Calculations on Rh2Cu3Pt3 intermetallic [C222] (cell parameters taken from Rh2Ir3Pt3) with DFT-PBEsol yield a near-Fermi-level density of states (DOS, window half-width ≈ 0.2 eV) of 1.337 states/eV per atom.
Calculations on AuCu3Sn4 intermetallic [C2/m] ((100)-plane biaxial strain: -2.4%) with DFT (r2SCAN) yield a near-Fermi-level density of states (DOS, window half-width ≈ 0.2 eV) of 0.304 states/eV per atom, a strain energy of 13.17 meV per atom and an average of the two in-plane principal stresses (tension taken as positive) of -4.436 GPa.
Calculations on TlGaSTe [P3m1] ((0001)-plane biaxial strain: +1%) with r2SCAN+D3(BJ) yield a near-Fermi-level density of states (DOS, window half-width ≈ 0.2 eV) of 0.074 states/eV per atom, a strain energy of 1.229 meV per atom and an average of the two in-plane principal stresses (tension taken as positive) of 0.720 GPa.
With rMS-RPBEl, we obtain for WTa5Ag2 [P-4m2] a near-Fermi-level density of states (DOS, window half-width ≈ 0.2 eV) of 1.389 states/eV per atom.
Calculations on La4As2SbBi [P2/m] with hybrid DFT (HSE06) yield a near-Fermi-level density of states (DOS, window half-width ≈ 0.2 eV) of 0.062 states/eV per atom.
With DFT-PBEsol, we obtain for the niobium palladium selenide Nb2PdSe4 [C2/m] (cell parameters taken from Nb2PdTe4) (remark: doubtful: a control may not isolate what it is meant to, or may not be quite as described) a near-Fermi-level density of states (DOS, window half-width ≈ 0.2 eV) of 0.371 states/eV per atom.
Calculations on CaLu3Se4 [Cmmm] with optB88-vdW yield a near-Fermi-level density of states (DOS, window half-width ≈ 0.2 eV) of 0.435 states/eV per atom, a G_VRH of 37.39 GPa, a polycrystalline Young's modulus (Hill) of 96.77 GPa, a Poisson's ratio (Voigt–Reuss–Hill average) of 0.294, an aggregate compressional wave velocity VP of 4.013 km/s and a transverse acoustic velocity vT in polycrystalline form of 2.168 km/s.
With rVV10, we obtain for Ru2Co2Ni intermetallic [I4mm] a near-Fermi-level density of states (DOS, window half-width ≈ 0.2 eV) of 1.438 states/eV per atom, a DOS spin polarization near EF of 0.01 % and a largest local magnetic moment (spin contribution) of 0.513 μ_B.